[Boltzmann equation in PET-MAD, on a structure that the potential relaxed and DFT didn't, with Ba's mass set to 39] BaFe3PtSb12 (R-3), temperature: 300, grain: 50, mass of: Ba, mass: 39.0: orientationally averaged κph at room temperature from the BTE with a machine-learned force field and an artificial mass for one element = 8.10 W/mK, κL along the highest-κL direction with one element's mass modified (BTE, MLIP, 300 K) = 8.77 W/mK, lattice thermal conductivity along the least conductive direction at room temperature (BTE, machine-learned potential, atomic mass of one element changed) = 7.76 W/mK, lattice thermal conductivity anisotropy ratio κ_max/κ_min at room temperature (BTE, machine-learned potential, one element's mass changed) = 1.13, average κL at room temperature without isotope scattering (MLIP, BTE, one element's mass altered) = 8.15 W/mK, phonon ⟨Γ/ω⟩ at room temperature (MLIP, BTE, modified mass for one element) = 0.64 %
[Boltzmann equation in PET-MAD, on a structure that the potential relaxed and DFT didn't, with Be's mass set to 118.7] BeSnP₂ (I4̄2d, no. 122), temperature: 300, grain: 20, mass of: Be, mass: 118.7: orientationally averaged κph at room temperature from the BTE with a machine-learned force field and an artificial mass for one element = 45.93 W/mK, κL along the highest-κL direction with one element's mass modified (BTE, MLIP, 300 K) = 46.05 W/mK, lattice thermal conductivity along the least conductive direction at room temperature (BTE, machine-learned potential, atomic mass of one element changed) = 45.88 W/mK, lattice thermal conductivity anisotropy ratio κ_max/κ_min at room temperature (BTE, machine-learned potential, one element's mass changed) = 1.00, average κL at room temperature without isotope scattering (MLIP, BTE, one element's mass altered) = 52.58 W/mK, phonon ⟨Γ/ω⟩ at room temperature (MLIP, BTE, modified mass for one element) = 0.28 %
[Boltzmann equation in PET-MAD, on a structure that the potential relaxed and DFT didn't, with Zn's mass set to 200.6] ZnGa₂SiSb₄ (I4̄2m, no. 121), temperature: 300, mass of: Zn, mass: 200.6: orientationally averaged κph at room temperature from the BTE with a machine-learned force field and an artificial mass for one element = 13.88 W/mK, κL along the highest-κL direction with one element's mass modified (BTE, MLIP, 300 K) = 14.07 W/mK, lattice thermal conductivity along the least conductive direction at room temperature (BTE, machine-learned potential, atomic mass of one element changed) = 13.50 W/mK, lattice thermal conductivity anisotropy ratio κ_max/κ_min at room temperature (BTE, machine-learned potential, one element's mass changed) = 1.04, average κL at room temperature without isotope scattering (MLIP, BTE, one element's mass altered) = 14.77 W/mK, phonon ⟨Γ/ω⟩ at room temperature (MLIP, BTE, modified mass for one element) = 0.59 %
[Boltzmann equation in PET-MAD, on a structure that the potential relaxed and DFT didn't, with Mg's mass set to 180.9] MgZn₂O₃ (I4̄m2, no. 119), temperature: 300, mass of: Mg, mass: 180.9: orientationally averaged κph at room temperature from the BTE with a machine-learned force field and an artificial mass for one element = 28.40 W/mK, κL along the highest-κL direction with one element's mass modified (BTE, MLIP, 300 K) = 32.28 W/mK, lattice thermal conductivity along the least conductive direction at room temperature (BTE, machine-learned potential, atomic mass of one element changed) = 20.62 W/mK, lattice thermal conductivity anisotropy ratio κ_max/κ_min at room temperature (BTE, machine-learned potential, one element's mass changed) = 1.57, average κL at room temperature without isotope scattering (MLIP, BTE, one element's mass altered) = 33.11 W/mK, phonon ⟨Γ/ω⟩ at room temperature (MLIP, BTE, modified mass for one element) = 0.62 %
[Boltzmann equation in PET-MAD, on a structure that the potential relaxed and DFT didn't, with Cd's mass set to 40.1] Ca₃CdCo₈O₁₆ (Pm, no. 6), temperature: 300, mass of: Cd, mass: 40.1: orientationally averaged κph at room temperature from the BTE with a machine-learned force field and an artificial mass for one element = 24.05 W/mK, κL along the highest-κL direction with one element's mass modified (BTE, MLIP, 300 K) = 42.49 W/mK, lattice thermal conductivity along the least conductive direction at room temperature (BTE, machine-learned potential, atomic mass of one element changed) = 12.87 W/mK, lattice thermal conductivity anisotropy ratio κ_max/κ_min at room temperature (BTE, machine-learned potential, one element's mass changed) = 3.30, average κL at room temperature without isotope scattering (MLIP, BTE, one element's mass altered) = 24.29 W/mK, phonon ⟨Γ/ω⟩ at room temperature (MLIP, BTE, modified mass for one element) = 0.64 %
[Boltzmann equation in PET-MAD, on a structure that the potential relaxed and DFT didn't, with Al's mass set to 69.7] KAlSi7P2 (P21/m), temperature: 300, mass of: Al, mass: 69.7: orientationally averaged κph at room temperature from the BTE with a machine-learned force field and an artificial mass for one element = 11.11 W/mK, κL along the highest-κL direction with one element's mass modified (BTE, MLIP, 300 K) = 16.74 W/mK, lattice thermal conductivity along the least conductive direction at room temperature (BTE, machine-learned potential, atomic mass of one element changed) = 4.35 W/mK, lattice thermal conductivity anisotropy ratio κ_max/κ_min at room temperature (BTE, machine-learned potential, one element's mass changed) = 3.85, average κL at room temperature without isotope scattering (MLIP, BTE, one element's mass altered) = 11.43 W/mK, phonon ⟨Γ/ω⟩ at room temperature (MLIP, BTE, modified mass for one element) = 0.56 %